Ni3Al (trinickel aluminide) in Pm-3m, #221, helium trapped by the aluminum vacancy, He next to 12 Ni
functional: r²SCAN+rVV10 on rescaled r²SCAN geometries
remark: not checked against measurements; run without spin, though r2SCAN would give the crystal moments
E_b of interstitial He to the vacancy (no ZPE, E_b > 0 for attraction): 2.77 eV
trapping energy of interstitial helium at the vacancy (positive if trapping is favourable, including r2SCAN zero-point energy): 2.75 eV

formation of PtH(CH2CHCH2)2(SiH3) from Pt(CH2CHCH2)2 and SiH4 by gas-phase oxidative addition
functional: transition-state theory with Eckart tunneling on PBE0-D3(BJ)//ωB97X-D3(BJ)
remark: the same calculation in ωB97M-V missed its lab check on rates; may be far slower at low pressure
log10 of the high-pressure-limit rate constant (cm³ molecule⁻¹ s⁻¹) at 100 °C: -17.3
log10 of the high-pressure-limit rate constant (cm³ molecule⁻¹ s⁻¹) at 200 °C: -16.4
log10 of the high-pressure-limit rate constant (cm³ molecule⁻¹ s⁻¹) at 300 °C: -15.7
log10 of the high-pressure-limit rate constant (cm³ molecule⁻¹ s⁻¹) at 400 °C: -15.2

tetragonal SrTiO3 in I4/mcm, Rh on Ti's site, net spin 2 μB at charge +1 and 1 μB at charge 0
functional: DD-r²SCAN
remark: depends on the cell's size; may include a distortion of the host itself; such barriers missed their lab check, and real ones can be far lower
Marcus barrier for electron capture in charge state +1: 0.86 eV
Marcus hole-capture barrier, q = 0: 0.03 eV

bare m-ZrO2(-111), etch step ClF3(g) → ClF2 (on 1 O) + F (on 1 Zr) (ClF3 breaking its Cl-F bond), 1.33 nm² cell
functional: r²SCAN+rVV10
remark: not checked against measurements; a barrierless path may exist; other bonds change too
kinetic barrier from the starting point of the reaction pathway: 0.01 eV
ΔE‡ measured from the separated reactants: -1.50 eV
energy barrier for the reverse reaction: 0.14 eV
overall E_a (max. rise from any state to a later state): 0.01 eV